Computed values

r2SCAN run on MgCr2SnSe6 in R3 finished: other spins edge below the valence band top = 0.11 eV, other spins edge above the conduction band bottom = 0.44 eV